Simulation summary

[r2SCAN+rVV10] tetragonal Cu₂CdSiTe₄(110) on top of trigonal Hf₂N₂S(011̄1): work of separation = 0.631 J/m^2, shortest distance across the interface = 1.89 Å, interface dipole = -0.0200 eV
[r2SCAN+rVV10 with HSE06 band edges] F-43m InP(110) on Ia-3 Lu2O3(110): valence band offset E_v(InP) − E_v(Lu₂O₃) = 1.86 eV, conduction band offset E_c(InP) − E_c(Lu₂O₃) = -2.48 eV
[r2SCAN+rVV10] monoclinic Pt₆Si₅(001) on top of trigonal TiS₂(0001) (remark: this method failed a lab check: work of separation): work of separation = 1.53 J/m^2
[r2SCAN+rVV10 with HSE06 band edges] BiOBr/PtSTe bilayer: conduction band offset E_c(BiOBr) − E_c(PtSTe) = -1.10 eV
[r2SCAN+rVV10 with HSE06 band edges] film of tetragonal SrGa₄(101) on orthorhombic BaPdS₂(010) (remark: this method failed a lab check: a barrier's change between two metals on one substrate): n-type barrier height = 0.132 eV, p-type barrier height = 1.07 eV
[r2SCAN+rVV10] R-3m TlSbTe2(10-14) on Pm-3m CsPbCl3(110): work of separation = 0.299 J/m^2, shortest distance across the interface = 2.88 Å, interface dipole = -0.241 eV
[a dielectric-dependent hybrid with spin–orbit coupling] β-(AlₓGa₁₋ₓ)₂O₃ (x = 0.625)/β-Al₁.₅In₀.₂₅Ga₀.₂₅O₃ interface, strained to β-Al₀.₅Ga₁.₅O₃ (001) (remark: this method failed a lab check: barrier for holes): valence band offset E_v(β-Al₁.₂₅Ga₀.₇₅O₃) − E_v(β-Al₁.₅In₀.₂₅Ga₀.₂₅O₃) = 0.0729 eV
[r2SCAN+rVV10] cubic TbZn(111) on top of hexagonal Zr(0001): work of separation = 2.87 J/m^2, shortest distance across the interface = 2.79 Å, contact potential = -0.654 eV
[r2SCAN+rVV10 with HSE06 band edges] film of cubic SrZrO₃(100) on tetragonal ZrSiO₄(110): valence band offset E_v(SrZrO₃) − E_v(ZrSiO₄) = 1.32 eV, conduction band offset E_c(SrZrO₃) − E_c(ZrSiO₄) = -0.319 eV
[r2SCAN+rVV10] trigonal SrMg₂Bi₂(0001) on top of hexagonal Al₅C₃N(0001): work of separation = 0.640 J/m^2, shortest distance across the interface = 2.39 Å, interface dipole = 0.763 eV
[r2SCAN+rVV10 with HSE06 band edges] film of cubic TaC(100) on tetragonal AgAlTe₂(103) (remark: this method failed a lab check: a barrier's change between two metals on one substrate): n-type barrier height = 1.32 eV, p-type barrier height = 0.642 eV
[r2SCAN+rVV10] cubic LiF(100) on top of tetragonal SnF₄(001), coincidence cell 2: work of separation = 0.146 J/m^2, shortest distance across the interface = 2.40 Å, interface dipole = -0.0767 eV